Q: What does r²SCAN give for Na substituting for Ru in RuAl2 (I4/mmm) (1 in 9)?
A: The a is 3.142 angstrom, the lattice constant c is 8.537 angstrom, the average nearest-neighbor distance at the 14-coordinate dopant site is 2.835 angstrom and the change in cell volume per atom is 2.404 %.

Q: What does GGA-PBEsol give for the I_Cl defect in K3YCl6 (R-3) (1 in 18)?
A: The a is 7.814 angstrom, the lattice constant c is 18.54 angstrom, the average distance from the impurity site to its closest neighbour is 3.054 angstrom and the change in cell volume per atom is 1.768 %.